{"compound": "methylated amorphous SiO2 (a model of SiOCH), with 2.8 Si-CH3 and 1.4 OH per nm²", "system": "reaction O-H* + AlMe3 → O-AlMe2* + CH4 (AlMe3 = trimethylaluminium), 1.45 nm² cell", "method": "rev-vdW-DF2//r²SCAN+rVV10", "remark": "r2SCAN+rVV10 missed its lab check on barriers; one patch of a glass that a learned potential made; the slab may have a lower form", "reaction barrier from the adsorbed state [eV]": 0.35, "transition-state energy relative to the separated reactants [eV]": -0.51}
{"compound": "mono-Cl-terminated Si(100)-(2×1) (one Cl bonded to each dimer atom)", "system": "etch step (*Si)2(*SiCl)Si• + CH3Cl(g) → (*Si)2(*SiCl)SiCl + CH3(g) (the dangling bond taking Cl from CH3Cl), 1.18 nm² cell", "method": "rev-vdW-DF2//r²SCAN+rVV10", "remark": "r2SCAN+rVV10 missed its lab check on barriers; semilocal DFT tends to lower or remove radicals' barriers", "energy barrier from the adsorbed state [eV]": 0.21, "transition-state energy relative to the separated reactants [eV]": -0.07, "reverse reaction barrier with the products still adsorbed [eV]": 0.36, "overall activation energy with desorption included, taken as the largest climb from any state to a later one [eV]": 0.21}